Calculated properties

When TiCuAl2 intermetallic (space group Imm2) (+4.5% [010] uniaxial strain) is calculated with GGA-PBE, the DOS near E_F (about ±0.2 eV) is 0.856 states/eV per atom, the mean Fermi velocity ⟨v_F⟩ is 3.468 10⁵ m/s and the strain-induced change in total energy is 16.03 meV per atom.

We ran MACE-MPA-0 (machine-learned potential) on strontium titanium manganese oxide (Sr2TiMnO6) (space group P4/mmm) and found that its volume is 11.9 Å³/atom.

When platinum palladium nickel silicide (Pt2PdNiSi4) (space group Pm) ([100]–[010] shear strain: +1.2%) is calculated with PET-OMat-S (machine-learned potential), the strain-induced change in total energy is 0.379 meV per atom and the shear stress is 0.725 GPa.

We ran PBE+D3 on frankdicksonite (barium fluoride) (+1.6% [111] uniaxial strain) and found that its strain-induced change in total energy is 0.976 meV per atom and its uniaxial tensile stress (negative in compression) is 0.984 GPa.